First-principles data

monoclinic Cs₂AgCoI₂Cl₄ [C2/m]
functional: HSE
mean distance from Cl to its nearest neighbour: 2.264 Å
mean distance from I to its nearest neighbour: 2.658 Å